{"compound": "Ni3Ir(11-20)", "space_group": "R-3m", "system": "6.5-Å-thick slab", "method": "optB88-vdW", "density of electronic states g(E) within roughly 0.2 eV on either side of the Fermi level [states/eV per atom]": 1.863, "spin polarisation near the Fermi level [%]": -42.36, "max. atomic spin moment ms [Bohr magnetons]": 0.718}
{"compound": "molybdenum diarsenide(1 0 0)", "space_group": "C2/m", "system": "15.8-Å-thick slab", "method": "LDA", "density of electronic states g(E) within roughly 0.2 eV on either side of the Fermi level [states/eV per atom]": 0.518}
{"compound": "hcp metallic lead(0001)", "system": "11.7-Å-thick slab", "method": "PBEsol", "density of electronic states g(E) within roughly 0.2 eV on either side of the Fermi level [states/eV per atom]": 0.603}
{"compound": "lanthanum aluminum germanide", "system": "slab model of the (110) surface, roughly 8 Å in thickness, outermost Al sites occupied by Ga", "method": "LDA", "density of electronic states g(E) within roughly 0.2 eV on either side of the Fermi level [states/eV per atom]": 0.457}
{"compound": "MoW5(0 1 0)", "space_group": "Cmmm", "system": "8.9-Å-thick slab", "method": "PBEsol", "density of electronic states g(E) within roughly 0.2 eV on either side of the Fermi level [states/eV per atom]": 0.710}
{"compound": "ordered Sn0.5Ge0.5", "space_group": "Pmna", "method": "LDA", "density of electronic states g(E) within roughly 0.2 eV on either side of the Fermi level [states/eV per atom]": 0.107}
{"compound": "1T-tantalum diselenide", "system": "2D form, number of layers: 4", "method": "optB88-vdW", "density of electronic states g(E) within roughly 0.2 eV on either side of the Fermi level [states/eV per atom]": 0.514}
{"compound": "hexagonal SnNi3(0001)", "system": "4.2-Å-thick slab", "method": "WC", "density of electronic states g(E) within roughly 0.2 eV on either side of the Fermi level [states/eV per atom]": 1.417}
{"compound": "PdBi(11-20)", "space_group": "P63/mmc", "system": "8.6-Å-thick slab", "method": "WC", "density of electronic states g(E) within roughly 0.2 eV on either side of the Fermi level [states/eV per atom]": 0.540}
{"compound": "YIrCoSi2", "space_group": "I-4m2", "system": "(100) surface, 9.9 Å film", "method": "PBE", "density of electronic states g(E) within roughly 0.2 eV on either side of the Fermi level [states/eV per atom]": 0.671}
{"compound": "silver indium diselenide", "space_group": "P4/nmm", "method": "r²SCAN", "density of electronic states g(E) within roughly 0.2 eV on either side of the Fermi level [states/eV per atom]": 0.268}
{"compound": "TiHf2CN2(0 0 1)", "space_group": "I4/mmm", "system": "20.6-Å-thick slab", "method": "r2SCAN+SOC", "density of electronic states g(E) within roughly 0.2 eV on either side of the Fermi level [states/eV per atom]": 0.264}